- a-InGaZnO4, Zn atom (neighbours O at 1.96, 1.96, 2.08 and 2.20 Å; H at 1.75 Å; nearest metal Ga at 2.84 Å; 1.75 Å from the defect) at an O vacancy holding two H (charge +1; as two H on metals; the missing O was bonded to 1 Ga and 2 Zn; nearest metals Zn at 1.7 Å, Zn at 2.6 Å, Ga at 3.5 Å, Zn at 3.5 Å and Zn at 3.5 Å): HSE06 on r2SCAN geometries (remark: a learned potential made the glass; the isotropic part lacks core polarization; this form is never the stable one in HSE06) isotropic ⁶⁷Zn hyperfine coupling 35.4 MHz, principal ⁶⁷Zn hyperfine value (smallest in size) 23.9 MHz, principal ⁶⁷Zn hyperfine value (middle in size) 31.9 MHz, principal ⁶⁷Zn hyperfine value (largest in size) 50.5 MHz